Simulation summary

Formula; Space group; Method; Formation energy [eV atom⁻¹]
barium indium oxide (Ba3In4O9); R32; r2SCAN meta-GGA; -2.24
nickel iridium oxide (NiIrO4); I41md; r2SCAN meta-GGA; -0.96